DFT results

GaN4PZn2 [P2_1], Cu at the Ga position (CuGa); r2SCAN, against HSE06's band edges; acceptor charge transition level referenced to the VBM: 1.21 eV; depth of the deepest copper defect level: 1.22 eV
B10BeC4 [C2]; r2SCAN; theoretical density: 2.59 g/cm^3; formation energy ΔEcp relative to the most competing phases: 140 meV/atom; cohesive energy per atom: 6.42 eV per atom
Ag2GeRaS4 [Ama2]; r2SCAN+rVV10; B0: 48 GPa
GaHfPt5 [P4/mmm]; r2SCAN; G: 92 GPa; modulus of elasticity: 242 GPa
As3Ga4P [P-43m]; r2SCAN; net spin moment: 0.0 μB/atom
La2SbN [P4/nmm]; the study of doping limits (r2SCAN+rVV10, against HSE06's band edges); p-type doping limit relative to the valence band maximum: -0.29 eV; n-type pinning energy below the CBM: -1.21 eV
C12O6SrTi15 [P-31m]; r2SCAN; net spin moment: 0.0 μB/atom
BaCu3O4 [Cmmm]; r2SCAN+U+rVV10; B0: 92 GPa
YAP (AlO3Y); r2SCAN; net spin moment: 0.0 μB/atom
MoO48Sn16TaZr6 [P-31m]; r2SCAN; B0: 202 GPa
BaRa2Te3 [P-3m1]; HSE06; calculated VBM–CBM gap: 2.5 eV
Cu2Ga2P4S4Si3 [P-4]; a search for surface states (r2SCAN); calculated total in-gap energy width of surface states: 0.00 eV; calculated extent of occupied surface states into the band gap: 0.00 eV; calculated extent of unoccupied surface states into the band gap: 0.00 eV
CoSn [P6/mmm], (0001) surface; r2SCAN; vacuum work function: 4.6 eV
Cr2Mg6O24RhV9 [P-1]; r2SCAN+U; B0: 180 GPa
Ba3Ca3IrGa2 [P-62m], (11-20) surface; r2SCAN; γ_surf: 0.5 J m-2
TlIn2O3(OH)3 [Pmn21]; HSE06+D3; average volume per atom: 10 Å3/atom
thiospinel CuNi2S4; r2SCAN; net spin moment: 0.1 μB/atom
delta-Al3Pd2; RPA on RPBE's orbitals, for r2SCAN's lowest face; RPA surface energy: 1.52 J m-2
BNiW [Pnma]; r2SCAN; theoretical density: 13.72 g/cm^3; formation energy ΔEcp relative to the most competing phases: 14 meV/atom; cohesive energy per atom: 6.64 eV per atom; Fermi-level density of states: 0.55 per eV per atom
Al6Cd5O14 [Cmc2_1]; r2SCAN; B0: 123 GPa
BeGa4P4Se [Pmn2_1]; r2SCAN; average volume per atom: 20 Å3/atom
BLi2Pt2 [P4/mbm]; r2SCAN; net spin moment: 0.0 μB/atom
Cu9O24Ta8 [C2/m]; r2SCAN (remark: the magnetic order is undecided); net spin moment: 0.0 μB/atom
AgAlS4TeZn3 [P1]; r2SCAN; net spin moment: 0.0 μB/atom
Al2MgO6Si [Cmcm], (110)-oriented surface; r2SCAN; γ_surf: 1.3 J m-2
LaRu2SbN [Cmcm]; r2SCAN; G: 57 GPa; modulus of elasticity: 152 GPa
TlSi24As8 [P-3m1]; r2SCAN; theoretical density: 3.13 g/cm^3; formation energy ΔEcp relative to the most competing phases: 39 meV/atom; cohesive energy per atom: 4.18 eV per atom; Fermi-level density of states: 0.18 per eV per atom
Ag2BeO4Si [Pca2_1]; HSE06; calculated VBM–CBM gap: 2.3 eV
BaNaO6ScW [F-43m]; TASK; calculated difference between the minimum direct gap and the fundamental gap with the TASK functional: 0.02 eV
YbSc4O6 [Cmcm], (013) surface; PBEsol; vacuum work function: 3.3 eV
Mo3C2 [Cmcm]; r2SCAN; net spin moment: 0.0 μB/atom
Ga2Ir5La2 [R-3m], (01-12)-oriented surface; r2SCAN; γ_surf: 1.7 J m-2